| Compound | Space group | Theory | Result |
|---|---|---|---|
| tetragonal Be₅Te₃Se₂ | I4̄m2 | r²SCAN + SOC | spin-orbit split-off energy 0.79 eV; valence-band spin-splitting energy 0.00 meV; conduction-band spin splitting 0.00 meV |
| Sc6Bi2As | P-62m | r2SCAN | incompressibility 78 GPa |
| rhombohedral MnZn₄Se₅ | R3m | r2SCAN | incompressibility 62 GPa |
| monoclinic SrS₂C₂N₂ | C2/c | r2SCAN | number of electrons in occupied 2p states per C atom 2.1; occupied C 2p band centre relative to the VBM -4.02 eV; number of electrons in occupied 2p states per N atom 3.8; occupied N 2p band centre relative to the VBM -3.35 eV; number of electrons in occupied 3p states per S atom 4.4; occupied S 3p band centre relative to the VBM -1.98 eV |
| orthorhombic Zn₂PdLa | Cmcm | r2SCAN | absolute value of the nuclear quadrupole coupling constant of palladium 276 MHz; highest Pd NQR frequency 82.5 MHz; electric field gradient Vzz at Zn -1.64 ×10²¹ V/m²; Zn quadrupolar asymmetry parameter ηQ 0.74; absolute value of the nuclear quadrupole coupling constant of zinc 4.83 MHz; highest Zn NQR frequency 1.33 MHz |
| trigonal NpLiKBr₆ | P3̄1c | r²SCAN+rVV10 | density-of-states mass of conduction electrons 18 m_0; conduction-band effective DOS at room temperature 2e+21 cm⁻³; energy separation to the next conduction band of the same spin 0.00 eV; mh* (DOS) 17 m_0; effective density of states at the valence band edge at room temperature 1.7e+21 cm⁻³; ΔE to next VB (same spin) 0.00 eV |
| monoclinic Ga₄Au₃Cu₇ | C2/m | r2SCAN | imaginary dielectric function ε2 (interband only) at 0.5 eV 93; imaginary dielectric function ε2 (interband only) at 0.75 eV 41; imaginary dielectric function ε2 (interband only) at 1 eV 22; imaginary dielectric function ε2 (interband only) at 1.25 eV 16; imaginary dielectric function ε2 (interband only) at 1.5 eV 14; imaginary dielectric function ε2 (interband only) at 2 eV 14 |
| monoclinic Pd₂TaTe₃ | P2₁/m | r²SCAN+rVV10 | elastic constant C44 37.0 GPa; elastic constant C55 21.4 GPa; elastic constant C66 20.4 GPa; elastic constant C15 6.7 GPa; elastic constant C25 9.9 GPa; elastic constant C35 23.8 GPa |